DFT results

Q: What does HSE give for Ba10Bi4O3 in I4/mmm?
A: The density of states N(E) averaged over approximately EF ± 0.4 eV is 0.460 states/eV per atom.